Computed values

[r2SCAN+rVV10] substrate-free ultrathin HfO₂ film (polar orthorhombic Pmn21 parent phase, (110) orientation, 5 cation layers), indexed on a 3.4 × 5.1 × 3.8 Å cell, at -3% biaxial strain, bare (remark: not checked against measurements): bulk in-plane stress parallel to the 7.01 Å cell axis at the film's strain (negative if compressive) = -9.70 GPa, normal stress in the film plane at 90° to the 7.01 Å cell edge for bulk material under identical strain (compression negative) = -6.64 GPa, abs(σxy) of the bulk at equal strain (x ∥ 7.01 Å cell edge, xy = film plane) = 3.03 GPa, σ_surf along the 7.01 Å cell vector (tension-positive convention) = 4.95 N/m, surface stress perpendicular to the 7.01 Å cell edge (tensile positive) = 4.14 N/m, absolute shear surface stress along the 7.01 Å lattice vector = 0.75 N/m